Simulation summary

PBEsol on HSE06 geometries predicts that a Mg_{Hf}-N_{O} pair in monoclinic hafnium dioxide (charge +2, spin 1/2, on the O site with 3 Hf at a mean 2.08 Å, about C1 symmetry, nucleus: Hf with 7 O at 2.04 to 2.25 Å, 3.06 Å from the atom with the most spin) has a spin density integrated over the atom's Voronoi cell of 0.014 electrons.
PBEsol on HSE06 geometries predicts that a P_{Si}-Va_{Si} pair in 4H-carborundum (4H polytype, charge -2, spin 1/2, on the hexagonal site of Si and the quasi-cubic site of Si, about C1 symmetry, nucleus: Si with 4 C at 1.83 to 1.91 Å, 1.83 Å from the atom with the most spin, the higher in isotropic coupling's size of 2 such) has a spin density integrated over the atom's Voronoi cell of 0.016 electrons.
HSE06 gives an As_{Si}-Zn_{Si} pair in Si (elemental silicon) (charge +1, spin 1, about C3v symmetry, nucleus: Si with 4 Si at 2.36 to 2.37 Å, 5.94 Å from the atom with the most spin, mean of 6 alike) (remark: the ground state is unsure; probably depends on the cell's size) a spin density integrated over the atom's Voronoi cell of 0.032 electrons, a s-orbital spin population in the atom's PAW sphere of 0.001 electrons, a N_p↑ − N_p↓ in the atom's PAW sphere of 0.014 electrons and a d-orbital spin population in the atom's PAW sphere of 0.001 electrons.
PBEsol on HSE06 geometries predicts that a Va_{Ge}-Oᵢ pair in Ge (germanium) (at the measured lattice, charge -1, spin 1/2, about Cs symmetry, nucleus: Ge with 3 Ge at 2.46 to 2.55 Å, with the most spin) (remark: probably depends on the cell's size; sensitive to the k-mesh) has a spin density integrated over the atom's Voronoi cell of 0.122 electrons.
DD-PBE0 on HSE06 geometries gives a Fe_{Si} center in β-trisilicon tetranitride (charge 0, spin 2, about Cs symmetry, nucleus: Si with 4 N at 1.71 to 1.74 Å, 3.08 Å from the atom with the most spin, mean of 6 alike) (remark: the ground state is unsure) a spin density integrated over the atom's Voronoi cell of 0.013 electrons.
HSE06 predicts that a B_{Si}-P_{Si} pair in α-quartz silicon dioxide (P3₂21, #154) (charge -1, spin 1/2, about C1 symmetry, nucleus: Si with 4 O at 1.60 to 1.63 Å, 3.13 Å from the atom with the most spin) (remark: this charge is never the stable one) has a spin density integrated over the atom's Voronoi cell of 0.009 electrons, a s-orbital spin population in the atom's PAW sphere of 0.001 electrons, a N_p↑ − N_p↓ in the atom's PAW sphere of 0.003 electrons and a d-orbital spin population in the atom's PAW sphere of 0.004 electrons.
DD-PBE0 on HSE06 geometries gives a Feᵢ center in zinc-blende Si₀.₅Ge₀.₅ (F-43m, #216) (an ordered alloy, charge 0, spin 1, about Td symmetry, nucleus: Si with 4 Ge at 2.39 to 2.40 Å, 4.61 Å from the atom with the most spin, mean of 12 alike) a spin density integrated over the atom's Voronoi cell of 0.003 electrons.
HSE06 gives a N_{O}-Va_{O} pair in monoclinic zirconium oxide (charge 0, spin 1/2, on the O site with 4 Zr at a mean 2.21 Å and the O site with 3 Zr at a mean 2.09 Å, about C1 symmetry, nucleus: Zr with 5 O at 2.09 to 2.18 Å and 1 N at 2.12 Å, 4.14 Å from the atom with the most spin) a spin density integrated over the atom's Voronoi cell of 0.172 electrons, a s-orbital spin population in the atom's PAW sphere of 0.011 electrons, a N_p↑ − N_p↓ in the atom's PAW sphere of 0.004 electrons, a d-orbital spin population in the atom's PAW sphere of 0.059 electrons and a f-projected spin magnetization within the atom's PAW sphere of 0.001 electrons.